[optB88-vdW on rev-vdW-DF2 geometries] clean rutile TiO2(110) slab, ordered monolayer of the sulfonic acid C6H6O3S (R-SO3H → RSO3* + H*, R = phenyl, H* on a surface anion), 2.61 molecules per nm², 1 per cell (remark: this kind of calculation missed its lab check; sensitive to the slab's thickness; such changes were mostly too negative): change in work function after coating, taken as the vacuum-level step with band bending neglected = -1.19 eV
[optB88-vdW on rev-vdW-DF2 geometries] bare Cu(111), ordered monolayer of the phosphonic acid C6H2F5O3P (R-PO(OH)2 → RPO3H* + ½ H2, R = pentafluorophenyl), 3.64 molecules per nm², 2 per cell (remark: this kind of calculation missed its lab check; such changes were mostly too negative; noisy by about 0.05 eV): change in work function after coating (Δφ) = 0.31 eV
[optB88-vdW on rev-vdW-DF2 geometries] alpha-phase Al2O3 with a clean exposed (1-102) plane, ordered monolayer of the carboxylic acid C13H26O2 (R-COOH → RCOO* + H*, R = dodecyl, H* on a surface anion), 2.74 molecules per nm², 2 per cell (remark: this kind of calculation missed its lab check; such changes were mostly too negative): change in work function after coating, taken as the vacuum-level step with band bending neglected = -1.04 eV
[rev-vdW-DF2] bare tetragonal SrTiO3(001), TiO2-ended, ordered monolayer of the carboxylic acid C11H5F17O2 (R-COOH → RCOO* + H*, R = 1H,1H,2H,2H-perfluorodecyl, H* on a surface anion), 1.65 molecules per nm², 1 per cell (remark: this kind of calculation missed its lab check; such changes were mostly too negative): change in work function after coating, taken as the vacuum-level step with band bending neglected = -0.67 eV
[BEEF-vdW on rev-vdW-DF2 geometries] clean rutile SnO2(110) slab, ordered monolayer of the thiol C10H5F17S (R-SH → RS* + H*, R = 1H,1H,2H,2H-perfluorodecyl, H* on a surface anion), 3.11 molecules per nm², 2 per cell (remark: this kind of calculation missed its lab check; sensitive to the slab's thickness; such changes were mostly too negative): change in work function after coating, taken as the vacuum-level step with band bending neglected = -0.14 eV
[r²SCAN+rVV10 on rev-vdW-DF2 geometries] pristine RuO2(110), ordered monolayer of the amine C6H7N (R-NH2 → RNH2*, R = phenyl), 2.55 molecules per nm², 1 per cell (remark: this kind of calculation missed its lab check; r2SCAN+rVV10's magnetism here may be an artefact; such changes were mostly too negative; without spin, though the layer may be magnetic): change in work function after coating (Δφ) = -1.39 eV
[r²SCAN+rVV10 on rev-vdW-DF2 geometries] pristine NiAl(110), ordered monolayer of the amine C8H19N (R-NH2 → RNH2*, R = octyl), 3.46 molecules per nm², 2 per cell (remark: this kind of calculation missed its lab check; such changes were mostly too negative): change in work function after coating (Δφ) = -2.62 eV
[BEEF-vdW on rev-vdW-DF2 geometries] pristine MgO(100), ordered monolayer of the alcohol C10H5F17O (R-OH → RO* + H*, R = 1H,1H,2H,2H-perfluorodecyl, H* on a surface anion), 3.25 molecules per nm², 2 per cell (remark: this kind of calculation missed its lab check; such changes were mostly too negative; protons moved, so the layer isn't quite the equation's product): change in work function after coating, taken as the vacuum-level step with band bending neglected = 1.03 eV